Calculated properties

Compound	Space group	System	Theory	Remark	Result
ZrSiO4	I41/amd	Br on O's site	HSE06	this method missed its lab check	maximum stable charge state 1 e; lowest charge state that is stable -1 e
HfOsSi	Ima2	r2SCAN structure, axes c < a < b	LAK	-	⟨vF⟩ 4.22 ×10⁵ m/s
ZrN	Fm-3m	Cl trapped at a vacancy of N	r2SCAN+rVV10 on rescaled r2SCAN geometries	not checked against measurements; the small cell strains the interstitial, raising its energy	common logarithm of the vacancy content per matrix atom that puts half of the Cl in Cl–vacancy complexes at 100 °C -75.4; common logarithm of the vacancy content per matrix atom that puts half of the Cl in Cl–vacancy complexes at 400 °C -41.6; common logarithm of the vacancy content per matrix atom that puts half of the Cl in Cl–vacancy complexes at 800 °C -25.9
the gas-phase oxidative addition IrCp(CO) + H2O → IrHCp(OH)(CO)	-	-	ωB97X-D3(BJ)	-	298 K reaction entropy at 1 bar -160.7 J/(mol K); zero-point energy correction to the reaction enthalpy 5.9 kJ/mol